First-principles data

a free-standing (100) film of 6 cation layers cut from polar orthorhombic (Pca21) HfO2, polar axis c, 1×2 cell, bare, doped with 2 Y for Hf and 1 O vacancy per 51 Å² cell, dopants in the outermost cation layer
functional: LDA on r2SCAN+rVV10 geometries
remark: the same calculation in r2SCAN+rVV10 missed its lab check; the doped film is only metastable; the doped film is only metastable with the dopants in the middle
Y seg. energy vs. mid-slab position (favourable when negative): -0.632 eV per Y